[HSE06 (partly with r2SCAN force constants) + T-matrix and Boltzmann transport] ZB indium(III) arsenide, vacant As lattice site, q = +3, no scattering by free electrons or holes (remark: the same calculation in r2SCAN missed its lab check on dopants that give free carriers; the defect's scattering is probably a little low; a lower structure may have been missed; this charge state may not be the stable one): κL at room temperature with 1 × 10¹⁷ defects/cm³ = 27.1 W/m·K, lattice thermal conductivity at room temperature for a defect concentration of 1 × 10¹⁸ cm⁻³ = 25.7 W/m·K, κ_lat(300 K) at a defect concentration of 1×10¹⁹ cm⁻³ = 19.1 W/m·K, lattice thermal conductivity κL (300 K, 1e20 defects/cm³) = 9.29 W/m·K, phonon thermal conductivity at room temperature and a defect density of 1 × 10²¹ cm⁻³ = 3.56 W/m·K
[CCSD(T)//PBE0-D3(BJ)] gas-phase reaction IrCl2 → IrCl + Cl (remark: not checked against measurements; spin-orbit coupling is treated only roughly): BDE_298 = 389.5 kJ/mol
[r2SCAN+rVV10] SiH3(NMe2) adsorbed on bare monoclinic HfO2(001), molecularly adsorbed at 0.95 per nm² (remark: the surface is metastable, as it has a lower form; at best metastable, as a reacted form is lower in r2SCAN+rVV10; a bond of the surface opens): surface deformation energy = 1.30 eV, molecular deformation energy on adsorption = 2.28 eV, interaction energy of the strained adsorbate and surface in the distortion/interaction analysis = -5.70 eV, nonlocal dispersion contribution to the adsorption energy = -0.39 eV
[r2SCAN-D4/SMD//B3LYP-D4] aqueous-phase H2O2 oxidation of the SiH2(OH)-SiH2OH cluster model of Si at its Si-Si bond, stepwise oxidative pathway, 1 M etchant, 3 added explicit waters (remark: this method missed its lab check): G(reactant complex) − G(separated reactants) at 25 °C = 8.2 kJ/mol, Gibbs free energy of the first intermediate (adduct) relative to the separated reactants at 25 °C = 67.5 kJ/mol, relative Gibbs energy of the adduct INT2 (25 °C, separated reactants as zero) = 29.1 kJ/mol, Gibbs energy of the third transition state relative to the separated reactants (2 Si-O bonds form, Si-Si breaks, O-O breaks and 2 H transfers, 25 °C) = 41.7 kJ/mol, ΔG(separated reactants → product complex) at 25 °C = -559.9 kJ/mol
[ωB97M-V//ωB97X-D3(BJ)] dissociative ionization of gaseous ScCl3(OH2) by electron impact to give ScCl3 + H2O⁺ + 2 e⁻ (remark: not checked against measurements): thermochemical reaction threshold ΔE(0 K) = 13.71 eV
[r2SCAN meta-GGA] amorphous indium-zinc oxide (1:5 In:Zn), Zn atom (with a share of the trapped electrons; neighbours O at 1.97, 1.98 and 2.00 Å; nearest metal In at 2.80 Å; 4.17 Å from the defect) at interstitial H (charge -1; as a hydroxyl; nearest metals Zn at 2.4 Å, Zn at 2.4 Å, Zn at 2.6 Å, Zn at 2.8 Å and Zn at 2.9 Å) (remark: such values missed their lab check; a learned potential made the glass; it may ionize in a larger cell; metals trap two of the electrons, and in HSE06 such forms are almost never as stable as charge +1; includes a lasting rearrangement of the glass): nuclear quadrupole coupling constant C_Q of ⁶⁷Zn = 16.3 MHz, asymmetry parameter η of the electric field gradient tensor = 0.63
[r2SCAN meta-GGA] carbon segregated at the Mo(110)∥Ru(0001) coincidence interface, 1 solute per 1.05 nm², 15:16 surface unit cell match, twist angle 24.7°, Ru strain 3% and 0.9% (remark: not checked against measurements; an idealized interface, with no sites tried inside the Ru): free-surface segregation energy from an interstitial site in bulk Mo (negative if bound) (solute on the Ru fracture surface) = -1.63 eV
[PBE0-D3(BJ)//ωB97X-D3(BJ)] gaseous NC4H8, name: the neutral radical of the pyrrolidino ligand (remark: this method's mean absolute error is over its lab check's limit): AEA = 0.42 eV
[rev-vdW-DF2//r2SCAN+rVV10] amorphous Al2O3 surface with an OH density of 7.2 nm⁻², reaction O-H* + Ru(EtCp)(NC4H4) → O-Ru(NC4H4)* + EtCpH (Ru(EtCp)(NC4H4) = (ethylcyclopentadienyl)(pyrrolyl)ruthenium), in-plane cell area 1.11 nm² (remark: r2SCAN+rVV10 missed its lab check on barriers; a lower path may exist; one patch of a glass that a learned potential made; the slab has a lower form): activation barrier from the adsorbed state = 2.59 eV, transition-state energy relative to the separated reactants = 0.76 eV
[rev-vdW-DF2] layer of N adatoms on the (110) surface of W, slab cell with a surface area of 1.14 nm²: E_f per adsorbate at 14.1 nm⁻² (average, referenced to N2(g)) = -1.37 eV
[one-shot HSE06 on r2SCAN+rVV10 orbitals and geometries] I41/amd TiO2 (anatase) as a freestanding (101) slab 6 cation layers thick, pristine surface, (2×1) cell (remark: not checked against measurements; these methods wrongly put other TiO2 phases below rutile): E − E_bulk(rutile, P42/mnm) = 27.7 meV per cation, bulk energy of the corresponding polymorph with respect to rutile (P42/mnm) = -90.5 meV per cation
[PBE0-D3(BJ)//ωB97X-D3(BJ)] gas-phase dissociative ionization e⁻ + Hf(NH2)2(NMe2)2 → Hf(NH2)(NMe2)2 + NH2⁺ + 2 e⁻ (remark: not checked against measurements): thermochemical reaction threshold ΔE(0 K) = 15.52 eV